First-principles data

crystal  symmetry  case  theory  surface energy [J/m²]
MnFe2Co2  Imm2  (010) surface, 3.5 Å film  PBEsol  3.07